compound  system  functional  remark  pseudocubic lattice parameter, shortest axis [Å]  intermediate pseudocubic lattice parameter [Å]  maximum pseudocubic lattice parameter [Å]
tetragonal (P42/nmc) Hf0.5Zr0.5O2 with Zn on 6.25% of the cation sites and compensating vacancies on 3.12% of the O sites  stress-free, one quasi-random Hf15Zr15Zn2O62 cell  HSE06  not checked against measurements  5.070  5.077  5.167
Er-doped m-ZrO2 (P21/c), 6.25 cat% Er, with 1.56% compensating O vacancies  epitaxial constraint: polar phase (001), biaxial strain -2%, orientation of lowest energy for this phase, 1 SQS, Zr30Er2O63  PBEsol  not checked against measurements  4.963  5.159  5.399
Ca-doped m-Hf0.5Zr0.5O2 (P21/c), 3.12 cat% Ca, with 1.56% compensating O vacancies  epitaxial constraint: polar phase (001), biaxial strain 0%, orientation of lowest energy for this phase, 1 SQS, Zr16Hf15CaO63  PBEsol  not checked against measurements  5.039  5.245  5.290
m-phase ZrO2 (P21/c) containing indium at 12.5% and tantalum at 12.5% of all cations  0 GPa, Zr24In4Ta4O64 quasirandom supercell, single configuration  LDA  not checked against measurements  5.069  5.170  5.225
Y-doped m-HfO2 (P21/c), 18.8 cat% Y, with 4.69% compensating O vacancies  0 GPa, Hf26Y6O61 quasirandom supercell, single configuration  LDA  -  5.126  5.156  5.259
monoclinic (P21/c) HfO2 with Sc on 3.12% of the cation sites and H on 1.56% of the anion sites  stress-free, one quasi-random Hf31ScO63H cell  HSE06  not checked against measurements  5.128  5.170  5.299
monoclinic (P21/c) ZrO2 with Ca on 3.12% of the cation sites and compensating vacancies on 1.56% of the O sites  stress-free, one quasi-random Zr31CaO63 cell  r²SCAN  not checked against measurements  5.165  5.227  5.341
non-polar orthorhombic (Pbcn) HfO2 with Ce on 12.5% of the cation sites, with the dopants filling adjacent cation planes in turn, normal to the polar phase's c axis  stress-free, Hf28Ce4O64 cell  PBEsol  -  4.992  5.224  5.681
tetragonal (P42/nmc) Hf0.5Zr0.5O2 with Y on 12.5% of the cation sites and compensating vacancies on 3.12% of the O sites  stress-free, one quasi-random Hf14Zr14Y4O62 cell  r²SCAN  -  5.121  5.124  5.173
Ga,F-codoped monoclinic ZrO2 (P21/c) with Ga on 12.5% of cation sites and F on 6.25% of anion sites  0 GPa, Zr28Ga4O60F4 quasirandom supercell, single configuration  r²SCAN+rVV10  not checked against measurements  5.121  5.139  5.353
polar orthorhombic ZrO2 with Ti substituting for 6.25% of the cations  epitaxial constraint: polar phase (001), biaxial strain +1%, orientation of lowest energy for this phase, 1 SQS, Zr30Ti2O64  LDA  not checked against measurements  4.966  5.045  5.253
HfO2, tetragonal, S.G. P42/nmc  at zero stress  LDA  -  5.003  5.003  5.102
orthorhombic antipolar HfO2 (space group No. 61, Pbca) containing nickel on 9.38% of its cation sites and charge-balancing oxygen vacancies on 4.69% of its O sites  0 GPa, Hf29Ni3O61 quasirandom supercell, single configuration  r²SCAN+rVV10  not checked against measurements; an electronic state is unsure  4.997  5.065  5.171
Sr-doped m-ZrO2 (P21/c), 6.25 cat% Sr, with 3.12% compensating O vacancies  0 GPa, Zr30Sr2O62 quasirandom supercell, single configuration  HSE06  not checked against measurements  5.176  5.208  5.353
tetragonal polymorph of Hf0.5Zr0.5O2 (P42/nmc) with 6.25% of its cation sites taken by Al and 3.12% by W  0 GPa, Zr15Hf14Al2WO64 quasirandom supercell, single configuration  r²SCAN  not checked against measurements; the tetragonal cell is distorted, and is tetragonal only on average  5.060  5.064  5.264
tetragonal (P42/nmc) ZrO2:La with La at a cation-site fraction of 6.25% and compensating V_O at an O-site fraction of 1.56%  epitaxial constraint: polar phase (111), biaxial strain -1%, orientation of lowest energy for this phase, 1 SQS, Zr30La2O63  LDA  not checked against measurements  5.063  5.065  5.143